According to DFT-PBE, C2CoU in #129 has a max. atomic moment of 0.42 μB, a saturation magnetic polarisation J_s of 0.00 T, an abs(P(E_F)) of 0.0 % and an energy by which FM order is favored over the best competing order of -3 meV per magnetic atom.